Simulation summary

Q: What does LDA give for ordered In0.5Ga0.5Sb [P-4m2]?
A: The volume per atom is 30.7 Å³/atom.

Task: estimate the HSE06 result for Cd4SSeTe2 [Cm].
Answer: volume per atom 31.1 Å³/atom

Q: What does vdW-DF-cx give for SrMg6Al2 [P4/mmm]?
A: The volume per atom is 24.5 Å³/atom.

Task: estimate the r2SCAN result for K3Br2Cl [Cmcm].
Answer: volume per atom 34.5 Å³/atom